Calculated properties

Formula	Symmetry	Case	Theory	Remark	Result
MgAl2O4 spinel	Fd-3m	Sn on Mg's site	DD-RSH-CAM	a further charge may be stable	highest stable charge q 2 e; lower end of the stable charge-state range 0.00 e
MgZn3Se4	P-43m	W on Mg's site, an ordered alloy	r²SCAN with HSE06 band edges	a charge may not be stable	highest stable charge q 3 e
ordered AlSb0.75As0.25	P-43m, No. 215	Pt at an interstitial site (Pt(i)), ordered phase of the alloy	DD-RSH-CAM	a lower state may be missing; a charge may not be stable; this method missed its lab check	highest stable charge q 1 e; lower end of the stable charge-state range 0.00 e
ordered Mg0.75Cd0.25Te	P-43m, No. 215	Ta substitutional on Mg (Ta(Mg)), ordered phase of the alloy	DD-RSH-CAM	-	highest stable charge q 3 e; lower end of the stable charge-state range -1 e
InAl3As4	P-43m	La on In's site, an ordered alloy	r²SCAN with HSE06 band edges	a charge may not be stable	highest stable charge q 1 e; lower end of the stable charge-state range 0.00 e
ordered In0.25Al0.75P	P-43m, #215	bismuth substituting for aluminum, ordered alloy	HSE06	-	highest stable charge q 2 e; lower end of the stable charge-state range 0.00 e
Ge4SeS3	P-1	Li on Ge's site, an ordered alloy, on the 2i site with 3 S neighbours at a mean 2.44 Å	DD-RSH-CAM	this method missed its lab check	highest stable charge q 0.00 e; lower end of the stable charge-state range -1 e
HfZrO4	Cmmm	As on O's site, on the 4g site with 1 Hf + 2 Zr neighbours at a mean 2.10 Å	DD-RSH-CAM	the carriers may be the host's own; a charge may not be stable; this method missed its lab check	highest stable charge q 7 e
monoclinic As2Te3	-	Nb substitutional on As (Nb(As)), 4i Wyckoff site, 6 Te neighbours, mean distance 2.87 Å	DD-RSH-CAM	a charge may not be stable; a further charge may be stable; this method missed its lab check	highest stable charge q 2 e; lower end of the stable charge-state range -2 e
tellurobismuthite (Bi2Te3)	-	Si substitutional on Te (Si(Te)), Wyckoff position 6c, coordinated by 3 Bi and 2 Te at 3.36 Å on average	DD-RSH-CAM	a further charge may be stable; a charge may not be stable; this method missed its lab check	highest stable charge q 4 e
body-centered tetragonal NbO2	I41/a, No. 88	C substitutional on O (C(O)), 16f site, 3-fold Nb coordination, ⟨d⟩ = 2.04 Å	DD-RSH-CAM	a further charge may be stable; a lower state may be missing	highest stable charge q 0.00 e; lower end of the stable charge-state range -2 e
ordered Ga0.25Al0.75P	P-43m, No. 215	Ca substitutional on Al (Ca(Al)), ordered phase of the alloy	HSE06	a further charge may be stable; not checked against measurements	highest stable charge q 0.00 e; lower end of the stable charge-state range -1 e
BiSbTe3	P2/m, No. 10	Be substitutional on Bi (Be(Bi)), ordered phase of the alloy	r²SCAN+rVV10 with HSE06 band edges	this method missed its lab check	highest stable charge q 0.00 e; lower end of the stable charge-state range -1 e
Ga3AlP4	P-43m	interstitial Li, an ordered alloy	HSE06	a lower state may be missing; this method missed its lab check	highest stable charge q 1 e; lower end of the stable charge-state range 0.00 e
α-CaF2	-	Pt at an interstitial site (Pt(i))	HSE06	a lower state may be missing; the guest may have taken a host atom's site; a further charge may be stable; the carriers may be the host's own; a charge may not be stable; this method missed its lab check	highest stable charge q 4 e
ordered ZnSe0.25S0.75	P-43m, No. 215	Ag substitutional on Zn (Ag(Zn)), ordered phase of the alloy	HSE06	a further charge may be stable	highest stable charge q 0.00 e; lower end of the stable charge-state range -1 e
CdTe	-	Au at an interstitial site (Au(i))	r²SCAN+rVV10 with HSE06 band edges	a lower state may be missing	highest stable charge q 1 e; lower end of the stable charge-state range 0.00 e
ferroelectric orthorhombic HfO2	-	Ar at an interstitial site (Ar(i))	r²SCAN with HSE06 band edges	the carriers may be the host's own; a lower state may be missing; a charge may not be stable; the guest may have taken a host atom's site; a further charge may be stable	highest stable charge q 3 e
orthorhombic PbZrO3	-	Mn substitutional on Zr (Mn(Zr))	r²SCAN with HSE06 band edges	the carriers may be the host's own; a charge may not be stable; a further charge may be stable; this method missed its lab check	highest stable charge q 3 e
2H-MoTe2	P63/mmc	I on Te's site	DD-RSH-CAM	this method missed its lab check	highest stable charge q 1 e; lower end of the stable charge-state range -1 e
macedonite (PbTiO3)	-	Rh substitutional on Pb (Rh(Pb))	r²SCAN with HSE06 band edges	a charge may not be stable	highest stable charge q 2 e
rutile GeO2	P42/mnm, No. 136	Nb substitutional on Ge (Nb(Ge))	HSE06	a further charge may be stable; this method missed its lab check	highest stable charge q 1 e; lower end of the stable charge-state range 0.00 e
B-Ta2O5	C2/c	Pd on Ta's site	HSE06	a further charge may be stable	highest stable charge q 3 e; lower end of the stable charge-state range -5 e
rhombohedral YOF	R-3m	interstitial Pt	DD-RSH-CAM	a further charge may be stable; a lower state may be missing; this method missed its lab check	highest stable charge q 4 e; lower end of the stable charge-state range 0.00 e
wurtzite BeO	-	Au at an interstitial site (Au(i))	DD-RSH-CAM	a lower state may be missing; the carriers may be the host's own; a further charge may be stable; a charge may not be stable; this method missed its lab check	highest stable charge q 4 e
anosovite-type Ta3N5	-	Se substitutional on N (Se(N)), 8f site, 3-fold Ta coordination, ⟨d⟩ = 2.01 Å	DD-RSH-CAM	a further charge may be stable; this method missed its lab check	highest stable charge q 5 e; lower end of the stable charge-state range 0.00 e
stibnite Sb2S3	-	As substitutional on S (As(S)), Wyckoff position 4c, coordinated by 3 Sb at an average distance of 2.72 Å	r²SCAN+rVV10 with HSE06 band edges	a further charge may be stable; this method missed its lab check	highest stable charge q 5 e; lower end of the stable charge-state range -1 e
ZnTe	F-43m	Nb on Zn's site	DD-RSH-CAM	a further charge may be stable	highest stable charge q 1 e
monoclinic ZrO2	P21/c	Y on Zr's site	HSE06	not checked against measurements	highest stable charge q 1 e; lower end of the stable charge-state range -1 e
B4C	Cm, No. 8	Sn substitutional on C (Sn(C)), at the 2a Wyckoff position with 6 B nearest neighbours, average distance 1.74 Å	HSE06	-	highest stable charge q 1 e
MgZnO2	Pmc21	Bi on Mg's site, an ordered alloy	DD-RSH-CAM	a further charge may be stable	highest stable charge q 1 e; lower end of the stable charge-state range 0.00 e
CdI2-type HfS2	-	B substitutional on S (B(S))	HSE06	a further charge may be stable	highest stable charge q 5 e